Computed values

RPBE//rev-vdW-DF2 run on CCH2CH2CO* dissociation to CCHCH2CO* + H* at the (0001) surface of ruthenium finished: activation barrier relative to the adsorbed reactant = 0.73 eV
scalar-relativistic MP2 run on pair of neutral S atoms in vacuum, lowest electronic state found, classical scattering, repulsive part of the potential, vs. center-of-mass energy (remark: not checked against measurements) finished: σ_MT(E = 100 eV) = 3.18 Å², σ_MT(E = 300 eV) = 1.76 Å², σ_MT(E = 1000 eV) = 0.773 Å², σ_MT(E = 3000 eV) = 0.327 Å²
r²SCAN on an unrelaxed geometry taken from a crystal run on gaseous Mn(CO)4(NO), from the crystal with space group C2/c, 2 formula units per primitive cell (remark: the crystal's bond lengths may be wrong, to judge by measurements) finished: energy of the S = 1 state relative to the S = 0 state = 162 kJ/mol, energy of the S = 2 state relative to the S = 0 state = 392 kJ/mol
r²SCAN+rVV10 run on 2L BN (parallel stacking, Ab Bc → Ab Ca sliding), -1% in-plane biaxial strain, sites labeled bottom to top, uppercase for anions and lowercase for cations (remark: this method missed its lab check) finished: shear soliton width (Frenkel-Kontorova model) = 6.94 nm
harmonic transition-state theory on rev-vdW-DF2 run on the reaction acac* + HI* → Hacac* + I* on Mo(110), Hacac: acetylacetone (enol), acac: acetylacetonate (remark: this method missed its lab check on barriers) finished: log10 of the forward rate constant in s⁻¹ at 200 °C, per site at unit coverages = 11.5, log10 of the forward rate constant in s⁻¹ at 300 °C, per site at unit coverages = 11.7, log10 of the forward rate constant in s⁻¹ at 400 °C, per site at unit coverages = 11.7, log10 of the backward rate constant in site⁻¹ s⁻¹ at 300 °C and unit coverages = 3.0
r²SCAN run on low-density non-crystalline InGaZnO4 (mass density 4.75 g/cm³), O atom (bonded to 2 Ga and 1 Zn; 2.84 Å from the defect) at an O vacancy holding two H (charge +2; as one H on metal and a hydroxyl; the missing O was bonded to 2 In, 1 Ga and 1 Zn; nearest metals Ga at 1.9 Å, In at 2.2 Å, In at 2.6 Å, Zn at 2.6 Å and Zn at 3.5 Å) (remark: not checked against measurements; a learned potential made the glass; without the cell's charged background, about 0.2 eV higher per unit of positive charge; with the core hole its sign may differ) finished: initial-state O 1s core-level binding energy shift relative to the O average in the defect-free film = 0.60 eV, change in the atom's initial-state O 1s binding energy on introducing the defect = 0.09 eV
HSE06 + Boltzmann transport with a constant relaxation time run on michenerite (BiPdTe), DFT-r2SCAN optimised crystal structure (remark: the same calculation in r2SCAN missed its lab check on Hall coefficients for a constant mean free path; without dispersion, so weakly bound layers or chains may lie too far apart; the mean Hall coefficient's sign depends on the scattering that is assumed) finished: 295 K ordinary Hall coeff. (low field, − for electrons, + for holes) = -1.85 ×10⁻¹⁰ m³/C
HSE06 run on alpha-quartz silica (space group P3221), complex of Ge at the Si position and F at the O position, charge 0, spin 1/2, about C1 symmetry, nucleus: Si with 4 O at 1.61 to 1.62 Å, 2.98 Å from the atom with the most spin (remark: the isotropic part lacks core polarization) finished: smallest-magnitude principal value of the ²⁹Si hyperfine tensor = 3.81 MHz, intermediate-magnitude principal value of the ²⁹Si hyperfine tensor = 4.26 MHz, largest-magnitude principal component of A(²⁹Si) = 5.35 MHz